CaNiAl<sub>9</sub> (P6<sub>3</sub>/mmc); DFT (r2SCAN); net spin moment 0.00 μB/atom